First-principles data

formula; symmetry; system; theory; remark; result
fluorite-type cobalt disilicide; Fm-3m, #225; Cu substitutional on Co, 1 in 8; DFT (PBE); -; substitution energy 1.39 eV
RuCoAl2; P21, #4; (001) facet, 4.7 Å film; DFT (PBE); -; density of states within about 0.2 eV of the Fermi level 1.138 states/eV per atom
iron; -; thin (110)-oriented layer, about 10 Å thick; DFT (PBEsol); -; work function 4.89 eV
Ti3CN2; C2/m, #12; neutral N on the C site, 30-atom cell, from the pure elements; PET-MAD-S 1.6 (machine-learned potential); -; defect formation energy -1.75 eV
Cr3Ga; Pm-3n, #223; Ge substitutional on Ga, 1 in 8; DFT (PBEsol); -; substitution energy -0.42 eV
TaNbTi6Si8; Fmmm, #69; -; revPBE; -; "density of states within about 0.4 eV of the Fermi level 0.612 states/eV per atom; energy of mixing from NbTi3Si4 and TaTi3Si4 in the Pmmm structure 0.072 meV/atom"
indium monotelluride-II; -; neutral In on the Te site, 32-atom cell; DFT (PBEsol); -; density of states within about 0.4 eV of the Fermi level 0.394 states/eV per atom
ScSnSe2I; I-4m2, #119; Al substitutional on Sn, 1 in 5; DFT (PBEsol); doubtful; "net spin moment of the cell 0.476 μB; largest spin moment on one atom 0.053 μB"
B3PSb2; P3m1; under +1% of biaxial strain in the (0001) plane ({111} on the underlying cubic axes); DFT (PBEsol); -; "lattice constant a 3.580 Å; lattice constant c 8.676 Å"
Ti8C5; R-3m, #166; -; revTPSS; doubtful: it includes the strain energy of another functional's geometry; energy of formation -0.87 eV per atom
PAsO4; Pnma; sheet, 2 layers; HSE06@PBE; -; ionization potential 10.08 eV
In3P2Sb; P3m1, #156; neutral In vacancy defect (next to 3 P and 1 Sb), under +2% of biaxial strain in the (0001) plane ({111} on the underlying cubic axes), 24-atom cell, from the pure elements; DFT (PBE); doubtful: it includes the strain energy of another functional's geometry; defect formation energy 2.02 eV
AlB2; P6/mmm; (11-20) surface, 7.5 Å film; DFT (PBEsol); -; surface energy 2.34 J/m²
TaWN2; Imm2, #44; (100) facet, 5.8 Å film; DFT (PBEsol); -; work function 4.20 eV
tetragonal strontium titanate; I4/mcm, #140; (100) facet, 5.6 Å film; r2SCAN meta-GGA; -; surface energy 1.07 J/m²
BaPbZr2O6; Pmm2, #25; neutral O vacancy defect (6-fold site), 30-atom cell; HSE06@PBE; -; "computed widest gap near the Fermi level 3.700 eV; computed gap between filled and empty levels 0.162 eV"
TaW2; Fmmm, #69; (010) facet, 9.2 Å film; DFT (PBE); -; work function 4.73 eV
Bi2TeI; R-3m, #166; Br substitutional on Te, 12.5% Br; PBE+D4; doubtful: the moment doesn't fit the electron count, so bands are partly filled on this k-mesh; "net spin moment of the cell 0.558 μB; largest spin moment on one atom 0.049 μB"
ScAuGe; P63mc, #186; (11-20) facet, 8.6 Å film; DFT (PBEsol); -; "mean distance to the nearest neighbour 2.605 Å; distance between the film's outermost nuclei 6.859 Å; shortest distance between two atoms 2.538 Å"
SnGeSi; Imm2, #44; -; DFT (PBE); -; density of states within about 0.2 eV of the Fermi level 0.082 states/eV per atom
ordered Sn0.25Si0.75; R3m, #160; (11-20) facet, 12.2 Å film, hydrogen-capped; HSEsol; -; electron affinity 3.47 eV
RbBr; Pm-3m; (110) surface, 22.4 Å film; DFT-LDA; -; ionization potential 5.44 eV
ordered PbS0.75Se0.25; R-3m, #166; (10-10) facet, 6.1 Å film; DFT-LDA; -; ionization potential 4.82 eV
GeSi5; P-3m1, #164; -; DFT (PBE); -; "lattice constant a 3.904 Å; lattice constant c 19.10 Å"
TiGeSi; F222; -; AM05; doubtful: it includes the strain energy of another functional's geometry; energy of formation -0.58 eV per atom
ZrSnGeSiO8; P-1, #2; -; DFT (PBEsol); -; bulk modulus 218 GPa
PtPdSi2; Pmc21, #26; (010) facet, 18.3 Å film; DFT (PBE); -; density of states within about 0.2 eV of the Fermi level 0.422 states/eV per atom
Ga2AlN3; Cm, #8; -; DFT (PBE); -; "mean electronic relative permittivity 5.436; long-wavelength refractive index (mean over directions) 2.332"
gallium(II) sulfide; R-3m, #166; two-dimensional crystal, 1 layer; vdW-DF; -; electron affinity 3.35 eV
MoPt2; -; thin (001)-oriented layer, about 12 Å thick; DFT (PBE); -; density of states within about 0.2 eV of the Fermi level 0.833 states/eV per atom
ScVB2; Pmn21, #31; -; DFT (PBEsol); -; "lattice constant a 3.055 Å; lattice constant b 6.231 Å; lattice constant c 4.504 Å; density 4.551 g/cm³; mean distance to the nearest neighbour 2.063 Å; shortest distance between two atoms 1.801 Å"
SrTe2; Pa-3, #205; (001) facet, 15.9 Å film; HSE06@PBE; -; computed smallest direct gap 2.342 eV